Calculated properties

With r²SCAN, we obtain for Zn3Sr3Si2 [#63] a mean imaginary part of the interband dielectric function from 800 to 2500 nm of 20.
With r²SCAN, we obtain for Ag3Te [I4/mmm] a mean imaginary part of the interband dielectric function from 800 to 2500 nm of 17.
With r²SCAN, we obtain for AuCuRhMg [#47] a mean imaginary part of the interband dielectric function from 800 to 2500 nm of 28.
With r²SCAN, we obtain for Sc5Si2Bi2 [Cmce] a mean imaginary part of the interband dielectric function from 800 to 2500 nm of 23.